First-principles data

GGA-PBEsol run on Mg₅RhCu (No. 12) finished: atomic volume = 19 Å³ per atom
r2SCAN+rVV10 run on ordered In₀.₃₇₅Ga₀.₁₂₅Al₀.₅N (No. 156), neutral N-site vacancy (VN) (site 4 of 8), 48-atom host supercell, chemical potentials taken from the elemental phases finished: defect formation enthalpy ΔHf = 1.1 eV
r²SCAN run on Ag₂CuSn (No. 59), In-on-Sn substitution (InSn), 25% In-doped finished: electronic DOS in a window of about ±0.4 eV centered on the Fermi energy = 0.272 states/eV per atom
r2SCAN+rVV10 run on Hf₂NiGeSi(010) (No. 12), 5.8 Å thick film finished: work function φ = 4.4 eV
HSE run on WMoC (No. 164) finished: computed band-gap energy = 0.0 eV
GGA-PBEsol run on Ga₃S₄ (No. 141), neutral interstitial H atom (Hᵢ), 28 atoms/cell finished: displacement d_max of the most displaced host atom = 0.434 Å
r²SCAN run on Mn₂ZnC(11-20) (No. 160), 8.4 Å thick film finished: magnetization M = 1.4 μB per atom
TASK run on ordered ZnSe₀.₁₂₅Te₀.₈₇₅ (No. 25) (remark: doubtful) finished: imaginary part of the refractive index at 589 nm = 0.000, imaginary part of the refractive index at 193 nm = 2.398